DFT results

compound	space group	method	electronic DOS in a window of about ±0.4 eV centered on the Fermi energy [states/eV per atom]	spin polarization around the Fermi energy [%]	largest single-site spin moment (m_max) [μ_B]
K3NaCrCl6	R-3m	DFT (LDA)	0.237	100	3.384